Simulation summary

When LiMnInCl4 (space group P21/m) is calculated with r2SCAN+U+rVV10 shifted to the HSE06 gap, the static refractive index n(0) is 1.92, the optical dielectric constant is 3.70, the 589 nm refractive index is 1.98, the birefringence Δn at long wavelengths is 0.062, the optical anisotropy Δn (589 nm) is 0.071 and the Abbe number is 22. When SrGdAgTe3 (space group Cmcm, orthorhombic) is calculated with r2SCAN+rVV10, the conduction-band effective mass along a is 0.47 m0, the b-axis electron effective mass is 1.2 m0 and the electron m* (∥ c) is 1.4 m0. We ran r2SCAN meta-GGA on Mg2ZrPd9 (space group P4/mmm, tetragonal) and found that its unscreened Drude plasma energy is 4.38 eV, its lowest unscreened intraband plasma energy over electric-field directions is 3.47 eV, its lowest plasmon energy is 8.41 eV, its solar absorptance at zero transmittance is 40 %, its visible light transmittance of a 10 nm film is 13 % and its width of the hyperbolic frequency range is 0.00 eV. We ran r2SCAN meta-GGA on Y3CSe2 (space group Immm) and found that its unscreened Drude plasma energy is 3.82 eV, its lowest unscreened intraband plasma energy over electric-field directions is 3.10 eV, its lowest plasmon energy is 1.41 eV, its interband absorption edge is 0.31 eV, its width Δ(ħω) of the transparency band above the plasmon is 0.14 eV and its solar absorptance at zero transmittance is 63 %. When Ca2AgAu4Si3 (space group P-4m2, tetragonal) is calculated with r2SCAN meta-GGA, the reflectance at 450 nm is 54 %, the reflectance at 550 nm is 56 %, the reflectance at 633 nm is 57 % and the reflectance at 650 nm is 57 %. When Ca2RhGa3 (space group P63/mmc, hexagonal) is calculated with r2SCAN meta-GGA, the cell volume per atom is 19.0 Å^3/atom. When TaMnFe4 (space group F-43m) is calculated with r2SCAN meta-GGA, the calculated band gap including spin-orbit coupling is 0.00 eV. When Zr6Os7Al16 (space group Fm-3m, cubic) is calculated with r2SCAN meta-GGA, the minimum Os–Al interatomic distance is 2.52 Å and the minimum Zr–Al interatomic distance is 2.92 Å. When La2Sc4Si3O2 (space group I4/mmm, tetragonal) is calculated with r2SCAN meta-GGA, the mean interband ε″ (800–2500 nm) is 17. When Ra2Al2O5 (space group Ima2, orthorhombic) is calculated with r2SCAN shifted to the HSE06 gap, the static refractive index n(0) is 1.91, the optical dielectric constant is 3.65, the 589 nm refractive index is 1.94, the birefringence Δn at long wavelengths is 0.030, the optical anisotropy Δn (589 nm) is 0.032 and the Abbe number is 38. When AuZnSn2 (space group R3m, rhombohedral) is calculated with r2SCAN meta-GGA, the reflectance at 450 nm is 77 %, the reflectance at 550 nm is 73 %, the reflectance at 633 nm is 73 % and the reflectance at 650 nm is 72 %. When LaAgAu (space group P-6m2) is calculated with r2SCAN meta-GGA, the mean Bader basin volume V_Bader of La is 22.6 Å³, the mean Bader basin volume V_Bader of Ag is 23.3 Å³ and the mean Bader basin volume V_Bader of Au is 27.5 Å³.